[rev-vdW-DF2] hydrogen-terminated silicon (100)-(2×1) with one hydrogen atom at each end of every dimer, band of the Si-H stretch of SiH bonded to three Si (4 modes per cell) at the reacting site before the step Si-H* + RuCp2 → Si-Ru(C5H5)* + CpH, 1.2 nm² surface cell: mean length of the stretching bonds = 1.505 Å
[rev-vdW-DF2] (101)-oriented alpha-cristobalite SiO2 with 4.9 Q3 Si-OH surface sites per nm², band of the Si-O stretch of OH bonded to Hf and Si (mixed with the motion of the slab's own bonds; one mode per cell) at the reacting site before the step Hf-O-H* + HfCl4 → Hf-O-HfCl3* + HCl (earlier: HfCl4 binds at O-H and loses Cl as HCl, then H2O replaces the grafted group's Cl with OH, releasing HCl (three times)), 1.6 nm² surface cell: mean length of the stretching bonds = 1.682 Å